{"compound": "CaBe2N2", "space_group": "I4/mcm", "method": "DFT-r2SCAN", "crystallographic density Dx [g/cm3]": 2.73, "decomposition energy ΔEd (compound minus competing phases) [meV atom⁻¹]": -94, "cohesive energy per atom [eV per atom]": 5.12}
{"compound": "Sc4WRu5", "space_group": "P4/m", "system": "(100) surface", "method": "DFT-r2SCAN", "surface energy γ [J/m2]": 2.33}
{"compound": "NiCd4", "space_group": "Im-3m", "method": "revTPSS", "crystallographic density Dx [g/cm3]": 7.93, "total DOS at the Fermi energy [per eV per atom]": 0.36}
{"compound": "rhombohedral Zr2AsTe2", "space_group": "R-3m", "method": "DFT-r2SCAN", "crystallographic density Dx [g/cm3]": 6.28, "decomposition energy ΔEd (compound minus competing phases) [meV atom⁻¹]": -15, "cohesive energy per atom [eV per atom]": 4.94, "total DOS at the Fermi energy [per eV per atom]": 0.34}
{"compound": "orthorhombic Sn2InZr2Y3", "space_group": "Cmcm", "method": "DFT-r2SCAN", "E_f [eV per atom]": -0.67}
{"compound": "triclinic Ta24BeBa5O66", "space_group": "P1", "system": "compare: mixture", "method": "DFT (LDA)", "volume V calculated within the local density approximation (LDA) [A^3/atom]": 12.98, "formation energy in the local density approximation [eV per atom]": -3.243}
{"compound": "Cs2C9", "space_group": "P6/mmm", "method": "DFT-HSE06", "computed band gap Eg [eV]": 0.00}
{"compound": "orthorhombic Mn2SiO5", "space_group": "Pnnm", "method": "DFT-HSE06", "computed Eg^dir [eV]": 2.95}
{"compound": "Re3Co", "space_group": "P63/mmc", "system": "(20-21) surface", "method": "DFT-r2SCAN", "surface energy γ [J/m2]": 3.45}
{"compound": "hexagonal GaMnLa3Se7", "space_group": "P63", "method": "DFT-HSE06", "computed Eg^dir [eV]": 2.83, "computed SOC-corrected band gap [eV]": 2.60}
{"compound": "orthorhombic Ga2ZnCu5", "space_group": "Pmm2", "method": "DFT-r2SCAN", "E_f [eV per atom]": -0.10}
{"compound": "Sr16AuZr7O32", "space_group": "P-1", "method": "r2SCAN0", "E_f [eV per atom]": -3.21}
{"compound": "Na9Ir8O24", "space_group": "R-3", "method": "DFT-r2SCAN", "total magnetic moment per atom [μB/atom]": 0.07}
{"compound": "monoclinic VTiSe4", "space_group": "P2/m", "system": "scheme: MBD-FI, parts: layers", "method": "HSE06+TS (on r2SCAN+rVV10's structures)", "exfoliation energy from HSE06 with the Tkatchenko–Scheffler correction [meV Å⁻²]": 31.9}
{"compound": "I-Cu2WS4", "space_group": "I-42m", "method": "an optimally tuned hybrid (PBE-based, with a spin-orbit correction)", "excess of the minimum direct energy gap over Eg as predicted by the optimally tuned hybrid [eV]": 0.31}
{"compound": "rhombohedral Hf3NiS6", "space_group": "R3", "method": "DFT-r2SCAN", "E_f [eV per atom]": -1.62}
{"compound": "orthorhombic Nb2SrO6(0 1 0)", "space_group": "Pbcn", "system": "against: SiC", "method": "band alignment (HSE06, as a correction to r2SCAN)", "HSE06 conduction band offset relative to cubic SiC [eV]": 1.41, "HSE06 VBO for holes coming from cubic SiC [eV]": 1.85, "lowest carrier injection barrier from cubic-phase SiC calculated with HSE06 for the lowest-energy facet [eV]": 1.41}
{"compound": "hexagonal Sc2DyK3O6(10-10)", "space_group": "P63/mcm", "method": "HSE06, as a correction to r2SCAN", "remark": "4f levels left out", "ionisation potential at the HSE06 level [eV]": 4.08, "EA (HSE06) [eV]": -1.42}
{"compound": "KBa2Pd2", "space_group": "P63/mmc", "system": "no spin", "method": "DFT-r2SCAN", "crystallographic density Dx [g/cm3]": 5.01, "cohesive energy per atom [eV per atom]": 2.89, "total DOS at the Fermi energy [per eV per atom]": 0.71}
{"compound": "tetragonal In7MgRb2", "space_group": "P-4m2", "method": "r2SCAN+rVV10", "incompressibility [GPa]": 32}
{"compound": "monoclinic Bi2O5", "space_group": "C2/c", "method": "r2SCAN+rVV10", "shear modulus [GPa]": 50, "modulus of elasticity in tension [GPa]": 130}
{"compound": "monoclinic Pt7Ni3(5 1 0)", "space_group": "C2/m", "method": "DFT-r2SCAN", "surface energy γ [J/m2]": 1.69}
{"compound": "Ba2HfO4", "space_group": "I4/mmm", "method": "G₀W₀@r2SCAN", "computed electronic energy gap Eg in the G0W0 approximation [eV]": 5.33}
{"compound": "orthorhombic NiCaSi2(1 3 1)", "space_group": "Cmcm", "system": "no spin", "method": "DFT-r2SCAN", "E_vac − EF [eV]": 3.86}